r2SCAN+DMFT at 600 K with a fixed double counting run on Gd2Co2Al (Immm) finished: spectral weight on magnetic ions normalised to the total at the poorer edge of the DMFT energy gap, assigned 0 if there is no gap or a broad band sets it = 0.00 %
HSE run on Mg2Al2S5 (P-3m1) finished: calculated energy band gap = 2.93 eV